Simulation summary

Formula; Case; Theory; Remark; Result
a-In-Zn-O (cation ratio In:Zn = 2:1); "O atom (bonded to 4 In; 2.99 Å from the defect) at an O vacancy holding two H (charge +2; as one H on metal and a hydroxyl; the missing O was bonded to 3 In and 1 Zn; nearest metals In at 2.1 Å, In at 2.1 Å, In at 2.6 Å, Zn at 2.9 Å and In at 3.2 Å)"; r2SCAN; "such values missed their lab check; a learned potential made the glass"; "quadrupole coupling C_Q of ¹⁷O 1.68 MHz; field-gradient asymmetry η 0.60"
amorphous In-Ga-Zn-O (In:Ga:Zn = 3:2:1); "O atom (bonded to 2 In and 1 Ga; 3.61 Å from the defect) at interstitial H (charge -1; as H on metal; nearest metals Zn at 1.8 Å, In at 1.8 Å, In at 2.7 Å, Zn at 3.3 Å and Zn at 3.3 Å)"; LAK on r2SCAN geometries; "such values missed their lab check; a learned potential made the glass; usually not the lowest form at this charge"; quadrupole coupling C_Q of ¹⁷O 4.98 MHz
a-In-Zn-O (cation ratio In:Zn = 1:2); "O atom (bonded to 1 In and 3 Zn; 2.90 Å from the defect) at an O vacancy (charge +2; the missing O was bonded to 1 In and 3 Zn; nearest metals Zn at 2.5 Å, In at 2.8 Å, Zn at 2.9 Å, Zn at 3.0 Å and Zn at 3.1 Å)"; HSE06 on r2SCAN geometries; "such values missed their lab check; a learned potential made the glass; the sign means little, as η is near 1"; quadrupole coupling C_Q of ¹⁷O -2.88 MHz
amorphous form of Ga₂O₃; O atom (bonded to 3 Ga at 1.86 to 1.93 Å) (the 3rd highest in coupling of 3 such), defect-free, quenched sample 5; HSE06 on r2SCAN geometries; "such values missed their lab check; a learned potential made the glass"; quadrupole coupling C_Q of ¹⁷O 4.84 MHz
a-InGaZnO₄ model prepared by cooling at 3 K/ps; O atom (bonded to 1 In, 1 Ga and 1 Zn at 1.82 to 2.07 Å) (the lower in coupling of 2 such), defect-free, quenched sample 6; HSE06 on r2SCAN geometries; "such values missed their lab check; a learned potential made the glass"; quadrupole coupling C_Q of ¹⁷O 4.95 MHz
a-Ga-Zn-O (cation ratio Ga:Zn = 1:2); "O atom (bonded to 1 Ga and 3 Zn; 3.03 Å from the defect) at interstitial H (charge -1; as a hydroxyl; nearest metals Zn at 2.2 Å, Zn at 2.4 Å, Zn at 2.4 Å, Zn at 2.4 Å and Zn at 2.7 Å)"; LAK on r2SCAN geometries; "such values missed their lab check; a learned potential made the glass; metals trap two of the electrons, and in HSE06 such forms are almost never as stable as charge +1; includes a lasting rearrangement of the glass"; quadrupole coupling C_Q of ¹⁷O -2.12 MHz
amorphous form of In₂O₃; "O atom (bonded to 3 In; 3.83 Å from the defect) at interstitial H (charge -1; as H on metal; nearest metals In at 1.9 Å, In at 2.0 Å, In at 2.9 Å, In at 3.3 Å and In at 3.4 Å)"; r2SCAN; "such values missed their lab check; a learned potential made the glass; the structure isn't a minimum in HSE06; usually not the lowest form at this charge"; "quadrupole coupling C_Q of ¹⁷O 3.50 MHz; field-gradient asymmetry η 0.26"
a-Ga-Zn-O (cation ratio Ga:Zn = 5:1); "O atom (bonded to 3 Ga; 3.89 Å from the defect) at interstitial H (charge -1; as a hydroxyl; nearest metals Ga at 2.4 Å, Ga at 2.6 Å, Ga at 2.7 Å, Zn at 3.0 Å and Ga at 3.2 Å)"; HSE06 on r2SCAN geometries; "such values missed their lab check; a learned potential made the glass; metals trap two of the electrons"; quadrupole coupling C_Q of ¹⁷O 5.05 MHz
amorphous In-Ga-Zn-O (In:Ga:Zn = 1:1:2); "O atom (bonded to 2 In and 1 Zn; 3.96 Å from the defect) at interstitial H (charge -1; as a hydroxyl; nearest metals Zn at 2.5 Å, Zn at 2.5 Å, Zn at 2.7 Å, Ga at 2.8 Å and In at 3.1 Å)"; LAK on r2SCAN geometries; "such values missed their lab check; a learned potential made the glass; it may ionize in a larger cell; metals trap two of the electrons, and in HSE06 such forms are almost never as stable as charge +1; includes a lasting rearrangement of the glass"; quadrupole coupling C_Q of ¹⁷O 3.50 MHz
a-In-Zn-O (cation ratio In:Zn = 1:3); "O atom (bonded to 1 In and 3 Zn; 3.25 Å from the defect) (the lower in coupling of 2 such) at an O vacancy holding one H (charge +1; as H on metal; the missing O was bonded to 1 In and 3 Zn; nearest metals Zn at 2.0 Å, Zn at 2.1 Å, In at 2.4 Å, Zn at 2.8 Å and Zn at 3.4 Å)"; r2SCAN; "such values missed their lab check; a learned potential made the glass"; "quadrupole coupling C_Q of ¹⁷O -2.07 MHz; field-gradient asymmetry η 0.69"
a-Ga-Zn-O (cation ratio Ga:Zn = 2:1); "O atom (bonded to 3 Ga; 2.79 Å from the defect) at interstitial H (charge -1; as H on metal; nearest metals Ga at 1.5 Å, Zn at 2.2 Å, Ga at 2.7 Å, Ga at 3.2 Å and Zn at 3.7 Å)"; LAK on r2SCAN geometries; "such values missed their lab check; a learned potential made the glass; usually not the lowest form at this charge"; quadrupole coupling C_Q of ¹⁷O 5.17 MHz
amorphous In-Ga oxide (In:Ga = 1:5); "O atom (bonded to 2 In and 1 Ga; 3.18 Å from the defect) at interstitial H (charge -1; as a hydroxyl; nearest metals Ga at 2.4 Å, Ga at 2.7 Å, In at 2.7 Å, Ga at 2.8 Å and In at 3.2 Å)"; HSE06 on r2SCAN geometries; "such values missed their lab check; a learned potential made the glass; it may ionize in a larger cell; metals trap two of the electrons, and in HSE06 such forms are almost never as stable as charge +1"; quadrupole coupling C_Q of ¹⁷O 4.81 MHz
a-In-Ga-O (cation ratio In:Ga = 3:1); "O atom (neighbours In at 2.07 Å (which has 6 O), In at 2.10 Å (4 O), In at 2.11 Å (5 O); 2.62 Å from the defect) at an O vacancy holding one H (charge -1; as H on metal; the missing O was bonded to 4 In; nearest metals In at 1.7 Å, In at 2.3 Å, In at 2.4 Å, In at 2.7 Å and In at 3.2 Å)"; LAK on r2SCAN geometries; "such values missed their lab check; a learned potential made the glass; it may ionize in a larger cell; metals trap two of the electrons, and in HSE06 such forms are almost never as stable as charge +1"; "quadrupole coupling C_Q of ¹⁷O 3.82 MHz; field-gradient asymmetry η 0.71"
a-Ga-Zn-O (cation ratio Ga:Zn = 1:1); "O atom (bonded to 1 Ga and 3 Zn; 3.12 Å from the defect) at interstitial H (charge +1; as a hydroxyl; nearest metals Zn at 2.4 Å, Zn at 2.4 Å, Zn at 2.4 Å, Zn at 2.7 Å and Ga at 2.7 Å)"; LAK on r2SCAN geometries; "such values missed their lab check; a learned potential made the glass"; quadrupole coupling C_Q of ¹⁷O -3.15 MHz
a-In-Zn-O (cation ratio In:Zn = 1:5); "O atom (neighbours In at 2.01 Å (which has 4 O), Zn at 2.01 Å (4 O), Zn at 2.12 Å (4 O), Zn at 2.27 Å (4 O); 2.29 Å from the defect) at an O vacancy (charge 0; the missing O was bonded to 1 In and 3 Zn; nearest metals Zn at 1.7 Å, Zn at 1.9 Å, Zn at 2.0 Å, In at 2.6 Å and Zn at 3.1 Å)"; LAK on r2SCAN geometries; "such values missed their lab check; a learned potential made the glass; it may ionize in a larger cell"; "quadrupole coupling C_Q of ¹⁷O -2.69 MHz; field-gradient asymmetry η 0.61"
amorphous In-Ga-Zn-O (In:Ga:Zn = 10:1:1); "O atom (bonded to 4 In; 3.88 Å from the defect) at an O vacancy (charge +2; the missing O was bonded to 3 In and 1 Ga; nearest metals Ga at 2.2 Å, In at 2.3 Å, In at 2.8 Å and Ga at 3.9 Å)"; LAK on r2SCAN geometries; "such values missed their lab check; a learned potential made the glass; includes a lasting rearrangement of the glass"; quadrupole coupling C_Q of ¹⁷O 2.55 MHz
amorphous In-Ga-Zn oxide (In:Ga:Zn = 3:1:2); "O atom (bonded to 1 In, 1 Ga and 1 Zn; 3.06 Å from the defect) at an O vacancy with one H 2.1 Å away (charge -1; as H on metal; the missing O was bonded to 3 In; the metals nearest to the vacant site are In at 1.8 Å, In at 2.1 Å, In at 2.5 Å, In at 3.7 Å and In at 3.7 Å)"; r2SCAN; "such values missed their lab check; a learned potential made the glass; the structure isn't a minimum in HSE06; it may ionize in a larger cell; metals trap two of the electrons, and in HSE06 such forms are almost never as stable as charge +1"; "quadrupole coupling C_Q of ¹⁷O -4.48 MHz; field-gradient asymmetry η 0.79"
amorphous In-Ga-Zn oxide (In:Ga:Zn = 2:3:1); "O atom (bonded to 3 Ga; 3.58 Å from the defect) at interstitial H (charge +1; as a hydroxyl; nearest metals Ga at 2.3 Å, In at 2.6 Å, In at 2.7 Å, In at 2.9 Å and In at 2.9 Å)"; LAK on r2SCAN geometries; "such values missed their lab check; a learned potential made the glass"; quadrupole coupling C_Q of ¹⁷O 5.06 MHz
amorphous Ga-Zn oxide (Ga:Zn = 1:5); "O atom (bonded to 1 Ga and 2 Zn; 3.95 Å from the defect) at interstitial H (charge +1; as a hydroxyl; nearest metals Zn at 2.4 Å, Zn at 2.4 Å, Zn at 2.5 Å, Zn at 2.6 Å and Zn at 2.8 Å)"; r2SCAN; "such values missed their lab check; a learned potential made the glass; includes a lasting rearrangement of the glass"; "quadrupole coupling C_Q of ¹⁷O 4.43 MHz; field-gradient asymmetry η 0.51"
amorphous In-Ga-Zn-O (In:Ga:Zn = 5:1:6); "O atom (bonded to 3 In; 3.16 Å from the defect) at interstitial H (charge -1; as a hydroxyl; nearest metals In at 2.6 Å, In at 2.6 Å, In at 2.6 Å, Ga at 2.7 Å and Zn at 2.9 Å)"; LAK on r2SCAN geometries; "such values missed their lab check; a learned potential made the glass; it may ionize in a larger cell; metals trap two of the electrons, and in HSE06 such forms are almost never as stable as charge +1; includes a lasting rearrangement of the glass"; quadrupole coupling C_Q of ¹⁷O 5.35 MHz
amorphous In-Ga-Zn-O (In:Ga:Zn = 1:3:2); "O atom (bonded to 2 In and 1 Ga; 2.67 Å from the defect) at an O vacancy (charge +2; the missing O was bonded to 2 In and 1 Ga; nearest metals In at 2.2 Å, Ga at 2.8 Å, In at 3.0 Å, Zn at 3.2 Å and Ga at 3.3 Å)"; HSE06 on r2SCAN geometries; "such values missed their lab check; a learned potential made the glass; the sign means little, as η is near 1"; quadrupole coupling C_Q of ¹⁷O -2.71 MHz
a-In-Zn-O (cation ratio In:Zn = 5:1); "O atom (bonded to 3 In and 1 Zn; 2.93 Å from the defect) at interstitial H (charge +1; as a hydroxyl; nearest metals In at 2.4 Å, In at 2.6 Å, Zn at 2.8 Å, In at 2.8 Å and In at 2.8 Å)"; r2SCAN; "such values missed their lab check; a learned potential made the glass"; "quadrupole coupling C_Q of ¹⁷O -1.49 MHz; field-gradient asymmetry η 0.69"
amorphous In-Ga-Zn-O (In:Ga:Zn = 2:1:2); "O atom (of a hydroxyl; neighbours Ga at 2.00 Å (which has 5 O), In at 2.13 Å (5 O), In at 2.47 Å (5 O); H at 1.000 Å; 1.0 Å from the defect) at interstitial H (charge +1; as a hydroxyl; nearest metals Zn at 2.5 Å, Ga at 2.5 Å, Zn at 2.5 Å, In at 2.7 Å and In at 2.7 Å)"; r2SCAN; "such values missed their lab check; a learned potential made the glass; includes a lasting rearrangement of the glass; the sign means little, as η is near 1"; "quadrupole coupling C_Q of ¹⁷O -4.86 MHz; field-gradient asymmetry η 0.94"
amorphous In-Ga oxide (In:Ga = 1:2); "O atom (bonded to 3 Ga; 3.36 Å from the defect) at interstitial H (charge -1; as a hydroxyl; nearest metals Ga at 2.4 Å, Ga at 2.5 Å, Ga at 2.7 Å, Ga at 2.8 Å and In at 3.2 Å)"; LAK on r2SCAN geometries; "such values missed their lab check; a learned potential made the glass; it may ionize in a larger cell; metals trap two of the electrons, and in HSE06 such forms are almost never as stable as charge +1"; quadrupole coupling C_Q of ¹⁷O 4.57 MHz